First-principles data

At the DFT-LDA level, La4 Pt1 in No. 87 shows a density of states N(E) averaged over approximately EF ± 0.4 eV of 1.404 states/eV per atom.